Calculated properties

Calculations on the (11-20) face of ordered Mg0.4Cd0.6S0.8Te0.2 in R3m (6.3 Å thick film) with r2SCAN meta-GGA yield a VBM depth below vacuum of 5.91 eV.
Calculations on the (010) face of ordered Sn0.5Ge0.25Si0.25 in Pm (10.6-Å-thick slab passivated with hydrogen) with DFT-LDA yield a VBM depth below vacuum of 4.55 eV.
With DFT (PBEsol), we obtain for the (100) face of manganese titanium oxide (MnTiO3) in Pnma (10.6 Å thick film) (remark: not the ground state) a VBM depth below vacuum of 4.55 eV.
Calculations on an isolated sheet of Br1 F1 Sn1 in P2_1/m (N = 3 layers) with r2SCAN+rVV10 (remark: doubtful: the cells may differ in a second way, such as a distortion that only some of them made, so their differences needn't come from the stated change) yield a VBM depth below vacuum of 5.82 eV.